Simulation summary

F4MgSr (Cmc21), Sm at the Sr position, in the growth limit that most favours this defect; r²SCAN with HSE06 band edges (remark: further charges may be stable); formation energy with Fermi level at valence band top (charge +1) -6.73 eV